Ni9Ti2Zr [R-3m, no. 166], p-type conduction by r²SCAN with spin–orbit coupling (remark: The undoped crystal's own electrons and holes change the coefficient by 10 μV/K or more up to 10²¹ per cm³ at 300 K, up to 10²¹ at 600 K and up to 10²¹ at 900 K, and the second set's often at heavier doping and lower temperature too. Those values, of which some even have their sign reversed, hang on the overlap, and on giving electrons and holes the same relaxation time. HSE06 gives these bands no gap) -> Seebeck coefficient at 600 K and a carrier concentration of 1e+18 cm⁻³ -5 μV K⁻¹, Seebeck coefficient at 600 K and a carrier concentration of 1e+19 cm⁻³ -5 μV K⁻¹, Seebeck coefficient at 600 K and a carrier concentration of 1e+20 cm⁻³ -4 μV K⁻¹, Seebeck coefficient at 600 K and a carrier concentration of 1e+21 cm⁻³ 15 μV K⁻¹
Zr3Ba4O10 [I4/mmm, no. 139], p-type conduction by HSE06 with spin–orbit coupling -> Seebeck coefficient at 600 K and a carrier concentration of 1e+18 cm⁻³ 802 μV K⁻¹, Seebeck coefficient at 600 K and a carrier concentration of 1e+19 cm⁻³ 604 μV K⁻¹, Seebeck coefficient at 600 K and a carrier concentration of 1e+20 cm⁻³ 406 μV K⁻¹, Seebeck coefficient at 600 K and a carrier concentration of 1e+21 cm⁻³ 209 μV K⁻¹